Calculated properties

## Si<sub>3</sub>Ge in the P-4m2 structure with 2.08% substitution of Ge by Al (2.5×10²⁰ cm⁻³), ordered alloy, periodically repeated neutral dopants, lattice constants fixed at the undoped r2SCAN values, no SOC
DFT (r2SCAN) results
remark: not checked against measurements
Fermi level below the valence band edge (undoped host with as many holes in jellium): 0.147 eV

## the gas-phase dissociative ionization e⁻ + SiCl(OMe)3 → Si(OMe)3 + Cl⁺ + 2 e⁻
PBE0-D3(BJ)//ωB97X-D3(BJ) results
remark: not checked against measurements
thermochemical threshold energy at 0 K: 18.03 eV